[PBEsol ΔSCF on r²SCAN geometries] hexagonal gallium nitride, beryllium–beryllium complex (Be_Ga–Beᵢ), charge +1, atom: N with 2 Be at 1.77 to 1.85 Å and 3 Ga at 2.01 to 2.05 Å, 1.8 Å from the defect (remark: such values missed their lab check): N 1s core-level shift relative to the perfect crystal = 0.71 eV